First-principles data

At the r2SCAN+rVV10 level, BiSbF8 (No. 11) shows a Pugh's ductility index (B/G) of 2.39, a longitudinal sound velocity of 3.23 km s⁻¹, a vt of 1.67 km s⁻¹, an average acoustic velocity of 1.87 km s⁻¹, a Debye temperature TD of 230 K and a κL,min of 0.62 W/m·K. At the r²SCAN level, La3CS2 (No. 15) (remark: metallic, and in good metals electrons carry most of the heat) shows a Pugh's ductility index (B/G) of 1.77, a longitudinal sound velocity of 5.09 km s⁻¹, a vt of 2.89 km s⁻¹, an average acoustic velocity of 3.21 km s⁻¹, a Debye temperature TD of 330 K and a κL,min of 0.72 W/m·K. At the r2SCAN+rVV10 level, Sr2CaAl2Sb4 (No. 12) shows a Pugh's ductility index (B/G) of 1.88, a longitudinal sound velocity of 3.81 km s⁻¹, a vt of 2.12 km s⁻¹, an average acoustic velocity of 2.37 km s⁻¹, a Debye temperature TD of 226 K and a κL,min of 0.46 W/m·K. According to r²SCAN, Cu4AlS4 (No. 121) (remark: metallic, and in good metals electrons carry most of the heat) has a Pugh's ductility index (B/G) of 2.51, a longitudinal sound velocity of 5.23 km s⁻¹, a vt of 2.67 km s⁻¹, an average acoustic velocity of 2.99 km s⁻¹, a Debye temperature TD of 346 K and a κL,min of 0.89 W/m·K. At the r²SCAN level, ScZrNi2 (No. 38) (remark: metallic, and in good metals electrons carry most of the heat) shows a Pugh's ductility index (B/G) of 3.52, a longitudinal sound velocity of 5.15 km s⁻¹, a vt of 2.34 km s⁻¹, an average acoustic velocity of 2.63 km s⁻¹, a Debye temperature TD of 309 K and a κL,min of 0.85 W/m·K. At the r²SCAN level, LaRhPtAl2 (P4/nmm) (remark: metallic, and in good metals electrons carry most of the heat) shows a Pugh's ductility index (B/G) of 3.27, a longitudinal sound velocity of 4.54 km s⁻¹, a vt of 2.11 km s⁻¹, an average acoustic velocity of 2.38 km s⁻¹, a Debye temperature TD of 265 K and a κL,min of 0.68 W/m·K. At the r²SCAN level, Y3Fe2B2N3 (I4/mmm) (remark: metallic, and in good metals electrons carry most of the heat) shows a Pugh's ductility index (B/G) of 1.44, a longitudinal sound velocity of 7.30 km s⁻¹, a vt of 4.39 km s⁻¹, an average acoustic velocity of 4.86 km s⁻¹, a Debye temperature TD of 628 K and a κL,min of 1.7 W/m·K. At the r²SCAN level, Sc5MnIr6 (No. 71) (remark: metallic, and in good metals electrons carry most of the heat) shows a Pugh's ductility index (B/G) of 2.22, a longitudinal sound velocity of 4.88 km s⁻¹, a vt of 2.59 km s⁻¹, an average acoustic velocity of 2.89 km s⁻¹, a Debye temperature TD of 341 K and a κL,min of 0.88 W/m·K. According to r²SCAN, Hf6RuIn2 (P-62m) (remark: metallic, and in good metals electrons carry most of the heat) has a Pugh's ductility index (B/G) of 2.45, a longitudinal sound velocity of 3.84 km s⁻¹, a vt of 1.98 km s⁻¹, an average acoustic velocity of 2.21 km s⁻¹, a Debye temperature TD of 238 K and a κL,min of 0.57 W/m·K. At the r2SCAN+rVV10 level, La4RhTe2Se (No. 10) (remark: metallic, and in good metals electrons carry most of the heat) shows a Pugh's ductility index (B/G) of 2.20, a longitudinal sound velocity of 3.83 km s⁻¹, a vt of 2.04 km s⁻¹, an average acoustic velocity of 2.28 km s⁻¹, a Debye temperature TD of 216 K and a κL,min of 0.45 W/m·K. According to r²SCAN, AgGa7 (No. 225) (remark: metallic, and in good metals electrons carry most of the heat) has a Pugh's ductility index (B/G) of 6.93, a longitudinal sound velocity of 3.33 km s⁻¹, a vt of 1.16 km s⁻¹, an average acoustic velocity of 1.32 km s⁻¹, a Debye temperature TD of 151 K and a κL,min of 0.46 W/m·K. According to r²SCAN, BiPaO4 (I41/amd) has a Pugh's ductility index (B/G) of 3.06, a longitudinal sound velocity of 5.25 km s⁻¹, a vt of 2.50 km s⁻¹, an average acoustic velocity of 2.81 km s⁻¹, a Debye temperature TD of 351 K and a κL,min of 1.0 W/m·K.